First-principles data

When WMo3S7Te (P3m1) is calculated with PBE+D3(BJ), the harmonic average of the effective mass of holes over crystal directions is 1.088 m_e.

When IrSn2 (No. 225) (at 1 GPa) is calculated with PBEsol, the cell parameter a is 6.322 Å, the volumetric mass density is 11.30 g/cc, the mean nearest-neighbour distance is 2.737 Å, the shortest Sn–neighbor distance in the first coordination shell is 2.737 Å, the maximum distance from Sn to its first-shell neighbors is 2.737 Å and the ΔV/V_0 is -0.745 %. When IrSn2 (cF12, Fm-3m) at ambient pressure is measured, a = 6.34 Å.

We ran r2SCAN on C2Si (No. 156) (-3.6% biaxial strain in the (0001) plane, other dimensions held) and found that its calculated band-gap energy is 1.2 eV.

When Hf3Ge3N8 (No. 146) is calculated with PBEsol, the cell parameter a is 10.01 Å, the c is 6.443 Å, the volumetric mass density is 7.707 g/cc and the mean nearest-neighbour distance is 1.902 Å.

We ran HSE06@PBE on Al3GaP4 (No. 8) and found that its calculated band-gap energy is 2.4 eV.

We ran PBE0@PBE on Si2COS (No. 9) and found that its calculated band-gap energy is 4.5 eV.

When TaAs2 (I4/mmm) is calculated with PBEsol, the bulk elastic modulus is 160 GPa.

When VFe5Sn2Ge2 (No. 8) is calculated with r2SCAN (remark: doubtful), the electronic density of states near the Fermi level (within about 0.2 eV) is 0.602 states/eV per atom, the electron spin polarization in an energy window around E_F is -19.13 % and the largest on-site spin moment is 2.578 μ_B.